DFT results

short-circuited SrRuO3/PbTiO3/SrRuO3 (001) capacitor with a tetragonal P4mm film and RuO2-terminated electrodes, 17 cation planes thick, PbO-terminated, cubic perovskite SrRuO3 electrodes strained to the film, abrupt single-domain model, with Ca replacing all outermost cations at the top interface, P pointing toward the top interface, planes counted from the bottom interface by r2SCAN+rVV10 (remark: not checked against measurements) => plane-resolved DOS at E = E_F in cation plane no. 1 0.044 per eV per cation, plane-resolved DOS at E = E_F in cation plane no. 2 0.015 per eV per cation, plane-resolved DOS at E = E_F in cation plane no. 3 0.0017 per eV per cation, plane-resolved DOS at E = E_F in cation plane no. 4 0.00050 per eV per cation, plane-resolved DOS at E = E_F in cation plane no. 5 3.8e-05 per eV per cation, plane-resolved DOS at E = E_F in cation plane no. 6 1.9e-05 per eV per cation
T-phase (P4mm) BaTiO3 (001) layer between two grounded Pt (001) contacts, 25 cation planes, BaO-terminated, fcc Pt strained to the film, abrupt single-domain model, planes counted from the interface the polarization points away from by r2SCAN+rVV10 (remark: not checked against measurements) => plane-resolved DOS at E = E_F in cation plane no. 1 0.013 per eV per cation, plane-resolved DOS at E = E_F in cation plane no. 2 0.025 per eV per cation, plane-resolved DOS at E = E_F in cation plane no. 3 0.00031 per eV per cation, plane-resolved DOS at E = E_F in cation plane no. 4 0.0017 per eV per cation, plane-resolved DOS at E = E_F in cation plane no. 5 1.2e-05 per eV per cation, plane-resolved DOS at E = E_F in cation plane no. 6 0.00013 per eV per cation